First-principles data

[r2SCAN+D3(BJ)-ATM] orthorhombic SrSnO3 (Pnma): theoretical band gap = 2.70 eV [expt.: band gap = 4.27 eV (orthorhombic perovskite, indirect)]
[MACE-MPA-0 (machine-learned potential)] Nb2Ni7 (C2/m): formation enthalpy = -0.24 eV atom⁻¹
[SevenNet-0 (machine-learned potential)] Hf4FeCu3 (P4/mmm): incompressibility = 127 GPa
[r²SCAN] Y2ScInP4 (I-4m2): formation enthalpy = -1.29 eV atom⁻¹
[B3LYP] In2GaAl2N5 (I-4m2): theoretical direct gap E_g,dir = 2.542 eV
[HSE06+D3] C5H5ClIN (P2_1/m), under uniaxial strain of -1.5% in the [001] direction: theoretical band gap = 3.07 eV
[HSE] K2CuAuBr6 (I4/mmm) (remark: doubtful: the result may have an error that comes from the set-up or the analysis): reflectivity at 589 nm = 32.92 %
[GGA-PBEsol] Cs2NiTeO6 (P-3m1), at 12 GPa: theoretical band gap = 1.41 eV
[PBEsol+SOC] D019 MoCo3 (P63/mmc), -0.5% biaxial strain in the (0001) plane: magnetic moment = 0.21 μB/atom
[r²SCAN] L21 MnCo2Ge, biaxially strained by +2% in the (111) plane: electronic DOS in a window of about ±0.2 eV centered on the Fermi energy = 0.346 states/eV per atom, mean Fermi speed = 5.170 10⁵ m/s, spin polarization near E_F = 68.52 %, max. atomic spin moment m_s = 3.303 Bohr magnetons, E_strained − E_unstrained = 11.94 meV atom⁻¹, average in-plane stress (tensile positive) = 8.198 GPa [expt.: unstrained MnCo2Ge (Fm-3m): ordered moment = 3.61 μB (for Mn, spin moment, neutron scattering)]
[HSE] Sc3Hf2ZrRu3Ir3 (Imm2), biaxially strained by -0.75% in the (010) plane: theoretical band gap = 0.00 eV
[GGA-PBEsol] HfZrO4 (hafnium zirconate) (P-4m2), biaxially strained by +2.4% in the (001) plane (remark: without LO-TO splitting): highest-frequency Γ mode without LO–TO splitting = 638 cm^-1
[HSE] Mn2Ir2Co2GaSi (P-4m2): electronic DOS in a window of about ±0.2 eV centered on the Fermi energy = 0.288 states/eV per atom, spin polarization near E_F = -5.74 %, max. atomic spin moment m_s = 3.889 Bohr magnetons
[PBEsol+SOC] NpNi2 (R-3m): magnetic moment = 0.00 μB/atom [expt.: NpNi2 (Laves phase, Fd-3m): saturation moment per atom = 0.367 μB (polycrystal, 5 K, extrapolated to saturation)]
[PBEsol+D3(BJ)] Cu3BiSe4 (P-43m), lattice fixed to that of Cu3BiS4: theoretical band gap = 0.00 eV
[GGA-PBEsol] TiCu5 (F-43m): incompressibility = 162 GPa
[DSH] Rb3TaTe4 (I-43m): theoretical band gap = 2.74 eV
[optB88-vdW] CrPdAu6 (C2/m): electronic DOS in a window of about ±0.2 eV centered on the Fermi energy = 0.387 states/eV per atom, spin polarization near E_F = 6.02 %, max. atomic spin moment m_s = 3.893 Bohr magnetons
[r²SCAN] Tl2CuMnCl6 (C2/m), ↑↑ spin arrangement: max. atomic spin moment m_s = 4.121 Bohr magnetons
[r2SCAN+D3(BJ)] HgInBr4 (P-1): hole eff. mass (directional harmonic avg.) = 1.250 mₑ
[BLYP] CsBaP (F-43m): formation enthalpy = -0.79 eV atom⁻¹
[PET-OMat-S (machine-learned potential)] Sc4PSeS2 (Cmmm): configurational energy (P2/m ordering taken as zero) = -10.19 meV atom⁻¹
[EAM (force field)] CoCu6 (R-3): incompressibility = 133 GPa
[r²SCAN] ZrNb6Au (Amm2), lattice fixed to that of TaNb6Au: electronic DOS in a window of about ±0.2 eV centered on the Fermi energy = 0.823 states/eV per atom
[r²SCAN] Lu2TeS (R-3m): a-axis length = 3.986 Å, lattice parameter c = 20.17 Å, density ρ = 9.146 g/cm^3, mean nearest-neighbour distance = 2.762 Å, min. NN distance for Lu = 2.661 Å
[HSE] SrAu2SnSe4 (I222), pressurized to 4 GPa: theoretical direct gap E_g,dir = 1.035 eV
[MACE-MPA-0+D3(BJ) (machine-learned potential)] NaCd2AlTe4 (I-42m) (remark: doubtful: it relaxed to a cell whose proportions differ from the given one's by over 8%): mean atomic volume = 33.8 Å³ per atom
[GGA-PBEsol] ε-Fe3Ge, under uniaxial strain of -1.2% in the [0001] direction: theoretical band gap = 0.00 eV
[r²SCAN] RbBe4As3 (P4/mmm), lattice fixed to that of CsBe4As3: incompressibility = 40 GPa
[r²SCAN] BeCu2HfTe4 (I-4): formation enthalpy = -0.37 eV atom⁻¹
[rVV10] C2N2Te3 (Pnma), biaxially strained by +1.2% in the (100) plane: E_strained − E_unstrained = 0.572 meV atom⁻¹, average in-plane stress (tensile positive) = 0.292 GPa
[r²SCAN] Ca3YPt4 (I4/mmm), -1.5% uniaxial strain along [001]: electronic DOS in a window of about ±0.2 eV centered on the Fermi energy = 0.299 states/eV per atom, E_strained − E_unstrained = 1.269 meV atom⁻¹, uniaxial stress (tension positive) = -1.279 GPa